the gas-phase addition Mo((CH3)3CN)2Cl2 + SiH4 → MoH(SiH3NC(CH3)3)((CH3)3CN)Cl2 was studied in ωB97X-D3(BJ), where its distance in the product between the formerly bonded Si and H atoms equals 3.52 Å, its residual Si···H Mayer bond order in the product after cleavage of that bond equals 0.00, its d(Mo–H) of the new bond in the product equals 1.68 Å, its MBO(Mo–H) for the new bond in the product equals 0.88, its d(Si–N) of the new bond in the product equals 1.76 Å and its MBO(Si–N) for the new bond in the product equals 0.92.
the gas-phase oxidative addition PtCl2(CO) + SiHCl3 → PtH(SiCl3)Cl2(CO) was studied in ωB97X-D3(BJ) (remark: a species has a lower, rearranged form), where its distance in the product between the formerly bonded Si and H atoms equals 1.99 Å, its residual Si···H Mayer bond order in the product after cleavage of that bond equals 0.27, its d(Pt–Si) of the new bond in the product equals 2.32 Å, its MBO(Pt–Si) for the new bond in the product equals 0.75, its d(Pt–H) of the new bond in the product equals 1.58 Å and its MBO(Pt–H) for the new bond in the product equals 0.64.
gas-phase ligand exchange between SiHCl<sub>3</sub> and Ga(CH<sub>3</sub>)<sub>3</sub> to form SiCl<sub>3</sub>CH<sub>3</sub> and GaH(CH<sub>3</sub>)<sub>2</sub> was studied in ωB97X-D3(BJ), where its d(Si-H) for the reacting bond of reactant 1 equals 1.47 Å, its first-reactant Mayer bond order for the Si–H bond that undergoes reaction equals 0.94, its Hirshfeld charge of Si in the first reactant equals 0.35 e, its reacting Ga-C bond distance in reactant 2 equals 1.97 Å, its second-reactant Mayer bond order for the Ga–C bond that undergoes reaction equals 1.03 and its charge on the gallium centre in the second reactant by Hirshfeld partitioning equals 0.52 e.
Within ωB97X-D3(BJ), the gas-phase insertion transition state [SiH<sub>3</sub>N(CH<sub>3</sub>)<sub>2</sub>···SiHCl]‡ leading to CH<sub>3</sub>N(CH<sub>3</sub>)SiH<sub>2</sub>SiH<sub>2</sub>Cl (via the spin-singlet route) is found to have a r(Si–H) for the bond being broken of 1.72 Å, an order of the breaking silicon-hydrogen bond from Mayer analysis of 0.41, a forming Si–Si bond length of 2.42 Å, a Mayer bond order for the newly forming silicon–silicon bond of 0.69, a length of the forming Si–H bond of 1.67 Å and a Mayer bond index for the forming Si-H bond of 0.52.
the first intermediate in the aqueous cleavage of the Si-H bond of Si(SiH3)2F-H (a cluster model of silicon) by water (helped by H3PO4) (3 further explicit waters, etchant at 1 mol/L, associative path; at this point: adduct) was studied in B3LYP-D4/C-PCM, where its Si–H distance to the leaving group equals 1.532 Å, its new Si–O bond length equals 1.816 Å and its angle of the new bond relative to the bond to the leaving group equals 86 degrees.
Within B3LYP-D4/C-PCM, the first transition state in the aqueous cleavage of the Si-H bond of SiH(OH)2-H by water (3 further explicit waters, in pure water, associative path; at this point: Si-O forms and H transfer) is found to have a Si–H distance to the leaving group of 1.515 Å, a modulus of the imaginary frequency ω<sub>i</sub> of 623 cm-1, a length of the forming Si–O bond of 1.818 Å and an attack angle relative to the bond to the leaving group of 88 degrees.
gas-phase ligand exchange between SiH<sub>3</sub>N(CH<sub>3</sub>)<sub>2</sub> and SiF<sub>4</sub> to form SiH<sub>2</sub>FN(CH<sub>3</sub>)<sub>2</sub> and SiHF<sub>3</sub> was studied in ωB97X-D3(BJ), where its d(Si-H) for the reacting bond of reactant 1 equals 1.49 Å, its first-reactant Mayer bond order for the Si–H bond that undergoes reaction equals 0.95, its Hirshfeld charge of Si in the first reactant equals 0.34 e, its reacting Si-F bond distance in reactant 2 equals 1.57 Å, its second-reactant Mayer bond order for the Si–F bond that undergoes reaction equals 1.20 and its charge on the silicon centre in the second reactant by Hirshfeld partitioning equals 0.69 e.
Within ωB97X-D3(BJ), the first-order saddle point on the gas-phase protolysis pathway from SiHFI<sub>2</sub> + HF to SiF<sub>2</sub>I<sub>2</sub> + H<sub>2</sub> (via the spin-singlet route) is found to have a r(Si–H) for the bond being broken of 1.67 Å, an order of the breaking silicon-hydrogen bond from Mayer analysis of 0.53, a r(H–F) for the bond being broken of 1.19 Å, an order of the breaking hydrogen-fluorine bond from Mayer analysis of 0.37, a length of the forming Si–F bond of 1.92 Å and a Mayer bond index for the forming Si-F bond of 0.59.